We ran HSE on cubic LaRu (#221) and found that its bulk modulus is 98 GPa. When monoclinic SnPb5S2Te4 (#8) is calculated with HSE, the calculated E_gap is 0.99 eV. We ran r²SCAN on cubic antiperovskite Ca3AuN (+1.2% uniaxial strain along [001]) and found that its lowest zone-center optical phonon frequency (negative if imaginary) is 68.40 cm-1. When tetragonal ordered MgS0.5Se0.5 (#141) (at 2 GPa) is calculated with N12-SX, the calculated Eg^dir is 3.372 eV. When RbCaSbBr6 (P312) is calculated with GGA-PBEsol (remark: doubtful: two programs disagree under PBEsol), the directionally averaged hole effective mass (harmonic mean) is 7.817 m_0. When MgO2 (Pa-3) (-1.5% uniaxial strain along [001]) is calculated with r²SCAN, the volume is 9.3 Å^3/atom. When MoNiSi2 (P4/nmm) is calculated with GGA-PBEsol (remark: without LO-TO splitting), the highest phonon wavenumber at q = 0 (without LO–TO splitting) is 457 cm-1. We ran r²SCAN+D4 on tetragonal PoAlGaSe4 (#82) and found that its calculated E_gap is 1.70 eV. We ran MACE-MPA-0 (machine-learned potential) on cubic FeNi3S4 (#215) (remark: without LO-TO splitting) and found that its highest phonon wavenumber at q = 0 (without LO–TO splitting) is 381 cm-1. We ran r²SCAN on rhombohedral ZnBi2SnO6 (#146) and found that its static k value is 33.1. We ran r²SCAN on orthorhombic AgBSSe (#24) and found that its ΔEf is -0.24 eV/atom. When cubic molybdenum diarsenide (MoAs2) (#227) is calculated with PET-MAD-S 1.6 (machine-learned potential), the ΔEf is 0.70 eV/atom. When cubic ZrAuIn (#216) is calculated with vdW-DF3-opt2, the calculated E_gap is 0.44 eV. When WMoRu6 (P-6m2) is calculated with r²SCAN, the density of states N(E) averaged over approximately EF ± 0.2 eV is 0.988 states/eV per atom. We ran HSE on monoclinic ordered Sc0.5In0.5N (#8) and found that its lowest zone-center optical phonon frequency (negative if imaginary) is 104.3 cm-1. We ran PET-MAD-S 1.6 (machine-learned potential) on orthorhombic CaLaNi2Si4 (#38) (at 6 GPa) (remark: without LO-TO splitting) and found that its highest phonon wavenumber at q = 0 (without LO–TO splitting) is 411 cm-1.